Simulation summary

crystal; space group; theory; result
PbInBrF2; P21/m; r2SCAN+rVV10; energy spacing of the two uppermost valence bands 0.22 eV
Cu8ZnAl4; Pmm2, No. 25; r2SCAN; "Cu 3d contribution to N(EF) in states per eV per Cu atom 0.068; Zn 3d contribution to N(EF) in states per eV per Zn atom 0.008; Al 3p contribution to N(EF) in states per eV per Al atom 0.29"
Ba6ON2F3; C2/m; r2SCAN; "principal EFG component Vzz at the O site 0.49 ×10²¹ V/m²; (Vxx − Vyy)/Vzz at the O site 0.31; size of the O NMR quadrupolar coupling CQ 0.304 MHz; max. NQR freq. (O) 0.090 MHz; principal EFG component Vzz at the N site 0.42 ×10²¹ V/m²; (Vxx − Vyy)/Vzz at the N site 0.00"
Sc2Ta2C3; C2/m, No. 12; r2SCAN; "11 component of the elastic stiffness tensor in Voigt notation 291 GPa; 12 component of the elastic stiffness tensor in Voigt notation 84.9 GPa; 13 component of the elastic stiffness tensor in Voigt notation 118 GPa; 22 component of the elastic stiffness tensor in Voigt notation 392 GPa; 23 component of the elastic stiffness tensor in Voigt notation 83.1 GPa; 33 component of the elastic stiffness tensor in Voigt notation 398 GPa"